Simulation summary

Ag3 Sc3 Se4 Te2 (C2/m, #12) (shear strain of +3.38% between the [001] and [010] directions) was studied in HSE06 hybrid DFT, where its nearest-neighbor distance averaged over all atoms equals 2.744 Å, its minimum first-shell distance around Se equals 2.668 Å and its longest Se bond length in the first coordination shell equals 3.055 Å.
SiGe (I-4) (on the lattice of SiSn) was studied in r2SCAN meta-GGA, where its nearest-neighbor distance averaged over all atoms equals 2.571 Å and its avg. NN distance at the Ge site (4 neighbors) equals 2.614 Å.
Within HSE06 hybrid DFT, K4Cu2AsSb (Amm2) (-3% uniaxial strain along [100], other dimensions held) is found to have a nearest-neighbor distance averaged over all atoms of 2.905 Å, a minimum first-shell distance around Sb of 2.518 Å and a longest Sb bond length in the first coordination shell of 2.518 Å.
Ni2Si (Fm-3m) (on the lattice of Pd2Si) was studied in DFT (PBEsol), where its nearest-neighbor distance averaged over all atoms equals 2.450 Å and its avg. NN distance at the Ni site (4 neighbors) equals 2.450 Å.
Within DFT (PBEsol), Cd1 H4 K2 (I4/mmm, #139) (keeping the K2MgH4 lattice) is found to have a nearest-neighbor distance averaged over all atoms of 2.222 Å and an avg. NN distance at the Cd site (6 neighbors) of 2.006 Å.
Ca1 I4 K2 (C2/m, #12) (keeping the CaTl2I4 lattice) was studied in DFT (PBEsol), where its nearest-neighbor distance averaged over all atoms equals 3.198 Å and its avg. NN distance at the K site (8 neighbors) equals 3.588 Å.
ZnGa2S4 (P-3m1) (on the lattice of ZnIn2S4) was studied in HSE06+D3, where its nearest-neighbor distance averaged over all atoms equals 2.336 Å and its average distance from the Ga site to its first coordination shell equals 2.493 Å.
Na3AuTe2 (I4132) (on the lattice of Ag3AuTe2) was studied in r2SCAN meta-GGA, where its nearest-neighbor distance averaged over all atoms equals 2.766 Å and its avg. NN distance at the Na site (10 neighbors) equals 3.085 Å.
Fe3CoNi2 (C2/m) (on the lattice of Fe3CoPd2) was studied in DFT (PBEsol), where its nearest-neighbor distance averaged over all atoms equals 2.575 Å and its avg. NN distance at the Ni site (12 neighbors) equals 2.599 Å.
Within HSE06 hybrid DFT, Ca5 P8 (C2/m, #12) (+2% (001) biaxial strain, out-of-plane dimension fixed) is found to have a nearest-neighbor distance averaged over all atoms of 2.464 Å, a minimum first-shell distance around P of 2.155 Å and a longest P bond length in the first coordination shell of 2.294 Å.
Hg1 Mg3 S5 Zn1 (R3m, #160) (keeping the Cd3HgZnS5 lattice) was studied in HSE06 hybrid DFT, where its nearest-neighbor distance averaged over all atoms equals 2.492 Å and its avg. NN distance at the Mg site (4 neighbors) equals 2.510 Å.
Bi1 Cl6 V1 (R-3, #148) ([0001] axis strained by +2%, remaining dimensions unchanged) was studied in r2SCAN meta-GGA, where its nearest-neighbor distance averaged over all atoms equals 2.439 Å, its minimum first-shell distance around Bi equals 2.746 Å and its longest Bi bond length in the first coordination shell equals 2.746 Å.
Cu1 Np1 O1 Sb1 (P4/nmm, #129) (shear strain of +5.4% between the [110] and [001] directions) was studied in DFT (PBEsol), where its nearest-neighbor distance averaged over all atoms equals 2.417 Å, its minimum first-shell distance around Cu equals 2.558 Å and its longest Cu bond length in the first coordination shell equals 2.978 Å.
IrRu8 (I4/mmm) (on the lattice of IrCu8) was studied in r2SCAN meta-GGA, where its nearest-neighbor distance averaged over all atoms equals 2.535 Å and its avg. NN distance at the Ru site (12 neighbors) equals 2.559 Å.
Within r2SCAN+rVV10, Ge3Bi2Te6 (R-3m) (+1.8% shear strain between [1-100] and [0001]) is found to have a nearest-neighbor distance averaged over all atoms of 2.996 Å, a minimum first-shell distance around Te of 2.964 Å and a longest Te bond length in the first coordination shell of 3.272 Å.
Within HSE06 hybrid DFT, Mg1 O6 Sn2 Sr1 (R3, #146) (keeping the MgCdSn2O6 lattice) is found to have a nearest-neighbor distance averaged over all atoms of 2.064 Å and an avg. NN distance at the Sr site (6 neighbors) of 2.488 Å.
TiWPd2Si2 (P21/m) (on the lattice of TiWNi2Si2) was studied in r2SCAN meta-GGA, where its nearest-neighbor distance averaged over all atoms equals 2.338 Å and its avg. NN distance at the Pd site (4 neighbors) equals 2.320 Å.
Hf2 Sn1 (I4/mmm, #139) (+3% (001) biaxial strain, out-of-plane dimension fixed) was studied in r2SCAN meta-GGA, where its nearest-neighbor distance averaged over all atoms equals 3.106 Å, its minimum first-shell distance around Sn equals 3.106 Å and its longest Sn bond length in the first coordination shell equals 3.773 Å.
Within r2SCAN meta-GGA, Nb2Re7 (P-3m1) (on the lattice of V2Re7) is found to have a nearest-neighbor distance averaged over all atoms of 2.620 Å and an avg. NN distance at the Nb site (8 neighbors) of 2.645 Å.
Ir3Co (I4/mmm) (+2% uniaxial strain along [001], other dimensions held) was studied in DFT (PBEsol), where its nearest-neighbor distance averaged over all atoms equals 2.650 Å, its minimum first-shell distance around Co equals 2.650 Å and its longest Co bond length in the first coordination shell equals 2.680 Å.
Within DFT (PBEsol), Er1 Ir1 Si3 (I4mm, #107) ([001] axis strained by +1.6%, remaining dimensions unchanged) is found to have a nearest-neighbor distance averaged over all atoms of 2.482 Å, a minimum first-shell distance around Ir of 2.336 Å and a longest Ir bond length in the first coordination shell of 2.354 Å.
Mo1 S8 Sn1 Ti2 (Pmm2, #25) (keeping the Ti2VMoS8 lattice) was studied in r2SCAN+rVV10, where its nearest-neighbor distance averaged over all atoms equals 2.418 Å and its avg. NN distance at the Sn site (6 neighbors) equals 2.527 Å.
Co1 Fe2 Pd1 (P-6m2, #187) (keeping the Fe2CoNi lattice) was studied in DFT (PBEsol), where its nearest-neighbor distance averaged over all atoms equals 2.409 Å and its avg. NN distance at the Pd site (12 neighbors) equals 2.516 Å.
Fe5 Ga2 Ge1 (I4/mmm, #139) (keeping the Fe5Si2Ge lattice) was studied in DFT (PBEsol), where its nearest-neighbor distance averaged over all atoms equals 2.408 Å and its avg. NN distance at the Ga site (8 neighbors) equals 2.408 Å.
Cd4 Se5 Sn1 (I4/mmm, #139) (keeping the Cd4SnS5 lattice) was studied in r2SCAN meta-GGA, where its nearest-neighbor distance averaged over all atoms equals 2.729 Å and its avg. NN distance at the Se site (6 neighbors) equals 2.766 Å.
C1 Ge2 Si7 (Imm2, #44) (shear strain of +4.5% between the [010] and [100] directions) was studied in r2SCAN meta-GGA, where its nearest-neighbor distance averaged over all atoms equals 2.260 Å, its minimum first-shell distance around Ge equals 2.175 Å and its longest Ge bond length in the first coordination shell equals 2.359 Å.
Rb2CsNbO4 (I-42m) (+1.5% shear strain between [001] and [100]) was studied in DFT (PBEsol), where its nearest-neighbor distance averaged over all atoms equals 2.219 Å, its minimum first-shell distance around Cs equals 3.005 Å and its longest Cs bond length in the first coordination shell equals 3.006 Å.
C4H10Se (P1, #1) (+1.5% (010) biaxial strain, out-of-plane dimension fixed) was studied in r2SCAN+D3(BJ), where its nearest-neighbor distance averaged over all atoms equals 1.143 Å, its minimum first-shell distance around C equals 1.090 Å and its longest C bond length in the first coordination shell equals 1.095 Å.
Within r2SCAN meta-GGA, Ba1 Hf1 O6 P2 (R-3m, #166) (keeping the BaB2HfO6 lattice) is found to have a nearest-neighbor distance averaged over all atoms of 1.769 Å and an avg. NN distance at the P site (3 neighbors) of 1.583 Å.
In2 S1 Sn1 (I-42d, #122) (+4.5% (001) biaxial strain, out-of-plane dimension fixed) was studied in r2SCAN meta-GGA, where its nearest-neighbor distance averaged over all atoms equals 2.778 Å, its minimum first-shell distance around Sn equals 2.860 Å and its longest Sn bond length in the first coordination shell equals 2.860 Å.
Within DFT (PBEsol), BeMnO2 (I-42d) (on the lattice of BeMgO2) is found to have a nearest-neighbor distance averaged over all atoms of 1.734 Å and an avg. NN distance at the Mn site (4 neighbors) of 2.016 Å.
Within r2SCAN meta-GGA, C1 Hf2 S1 (P63/mmc, #194) (keeping the Hf2CSe lattice) is found to have a nearest-neighbor distance averaged over all atoms of 2.424 Å and an avg. NN distance at the S site (6 neighbors) of 2.737 Å.